First-principles data

* marcasite iron ditelluride (Pnnm): BLYP unit-cell parameter a 5.410 Å, b-axis length 6.425 Å, c-axis lattice parameter 3.989 Å; vs expt.: a = 5.26 Å (ε, oP6, on the paper's own axes)